Calculated properties

Calculations on wurtzite GaN with 6.25% Mg on the cation sublattice compensated by V_N on 2.08% of N sites (zero stress, one Ga45Mg3N47 SQS supercell, coherent switching path through the planar layered-hexagonal structure) with r2SCAN meta-GGA (remark: the same calculation in r2SCAN+rVV10 missed its lab check; real films switch at far lower fields) yield an intrinsic switching field from the maximum slope of the energy path, forward of 41.5 MV/cm and an intrinsic coercive field for backward switching, from the steepest slope of the energy path of 42.9 MV/cm.